Computed values

## Cu2Si (P-62m)
GGA-PBEsol results
elastic constant C33: 216.6 GPa
elastic constant C44: 15.45 GPa
Poisson's ratio (Hill average): 0.393
longitudinal speed of sound in a polycrystal: 5.302 km/s
transverse speed of sound in a polycrystal: 2.224 km/s
elastic Debye temperature: 327.6 K

## MgHg2WN4 (I-42m)
GGA-PBEsol results
lowest optical phonon at the zone centre (negative if imaginary): 48.68 cm⁻¹